{"compound": "V_Ge near the GeO2/Ge(001) interface", "system": "2.1 Å into the Ge from interface 1, at a site bonded to 4 Ge", "method": "HISS", "remark": "one site in one model; one charge is only metastable; includes a wider rearrangement of the stack; its rebonding leaves an atom further out short of a bond; not converged with the cell's size; the same calculation in HSE06 missed its lab check", "transition level above valence band of Ge (-3/-4) [eV]": 0.94}
{"compound": "H2F3⁻ attack on a Si(CH2SiH3)(OH)2-NHSiH3 cluster representing SiCN with Si–N bond rupture in aqueous medium", "system": "3 further explicit waters, etchant at 1 mol/L, associative path", "method": "r2SCAN-D4/SMD//B3LYP-D4", "remark": "this method missed its lab check", "Gibbs energy of the reactant complex relative to the separated reactants (25 °C) [kJ/mol]": 16.4, "Gibbs energy of the first transition state relative to the separated reactants (Si-F forms, 25 °C) [kJ/mol]": 46.0, "Gibbs energy of the intermediate relative to the separated reactants (adduct, 25 °C) [kJ/mol]": -4.5, "Gibbs energy of the product complex relative to the separated reactants (25 °C) [kJ/mol]": -49.4}
{"compound": "zinc-blende ZnS", "space_group": "No. 216", "system": "nearest-neighbor Ag(Zn)–Na(Zn) pair, in its lowest form at each charge", "method": "r²SCAN", "remark": "not checked against measurements", "relaxation volume (charge -1, Fermi level at the valence band top) [Å³]": 18.1, "relaxation volume (charge -1, Fermi level at the conduction band bottom) [Å³]": 8.8, "slope of the formation energy with tensile biaxial strain in the (001) plane (charge -1, Fermi level at the valence band top, minimum over orientations) [meV/%]": -87, "slope of the formation energy with tensile biaxial strain in the (001) plane (charge -1, Fermi level at the valence band top, maximum over orientations) [meV/%]": -40, "slope of the formation energy with tensile strain under uniaxial stress along [110] (charge -1, Fermi level at the valence band top, minimum over orientations) [meV/%]": -51, "slope of the formation energy with tensile strain under uniaxial stress along [110] (charge -1, Fermi level at the valence band top, maximum over orientations) [meV/%]": 4}
{"compound": "MgO", "space_group": "Fm-3m", "system": "C on O's site, charge +4, C relaxed off the site, like an interstitial beside a vacancy", "method": "PBEsol (partly with r2SCAN force constants) + T-matrix", "remark": "not checked against measurements; the defect's scattering is probably a little low; a charged defect's resonance can depend on the cell's size", "lowest resonant phonon-scattering frequency (sharp or broad, from the scattering phase shifts) [THz]": 4.4}
{"compound": "tetragonal titanium aluminide", "space_group": "No. 123", "system": "Ar(i) defect, under 1 bar of Ar, if no compound forms", "method": "RPBE on rescaled r2SCAN geometries", "remark": "not checked against measurements; run without spin, though r2SCAN would give the crystal moments", "log10 of the solubility in Ar atoms per host atom (100 °C)": -123.5, "log10 of the solubility in Ar atoms per host atom (400 °C)": -71.6, "log10 of the solubility in Ar atoms per host atom (800 °C)": -47.5}
{"compound": "ordered Hf0.5Zr0.5O2", "space_group": "No. 7", "system": "S(O) defect, on the O site with 2 Hf + 1 Zr neighbours at a mean 2.11 Å, net spin 1 μB at charge +3 and 0 μB at charge +2, in a metastable form at charge +3", "method": "HSE", "remark": "one charge is never the lowest (negative U); the host also self-traps holes; such barriers missed their lab check, and real ones can be far lower", "classical capture barrier from the configuration-coordinate curves (hole capture at charge +2) [eV]": 0.07, "Marcus capture barrier (hole capture at charge +2) [eV]": 0.09}
{"compound": "SiO2(101) (α-cristobalite, 4.9 single silanols/nm²)", "system": "band of the Mo-O stretch of OH bonded to Mo (one mode per cell) at the reacting site before the step O-MoCl3(OH)* + H2O → O-MoCl2(OH)2* + HCl (earlier: MoCl5 binds at O-H and loses Cl as HCl, then H2O replaces the grafted group's Cl with OH, releasing HCl), 1.6 nm² cell", "method": "rev-vdW-DF2", "remark": "not checked against measurements; less sure, as it couples to atoms that were held", "infrared intensity (per cell, field normal to the surface) [km/mol]": 0.5}
{"compound": "TaC", "space_group": "Fm-3m", "system": "Hf migration by the vacancy mechanism, on Ta's site, paired with a vacancy of Ta", "method": "optB86b-vdW on r2SCAN geometries", "remark": "the same calculation in r2SCAN missed its lab check", "activation energy of diffusion at a fixed vacancy concentration [eV]": 5.58}